Simulation summary

Within LC-ωPBE, a regular Si–O bond near the m-HfO2(001)/a-SiO2 interface (0.6 Å into the amorphous SiO2 from interface 1, total charge 0, reaction: Si-O + a free H atom → Si• + H-O) (remark: one path at one site in one model; the bonds that change differ from those named; not checked against measurements) is found to have an initial-state total energy relative to the neutral site and atomic H in vacuum of 0.03 eV and a ΔEFS vs. the neutral site and an isolated H atom of 0.45 eV.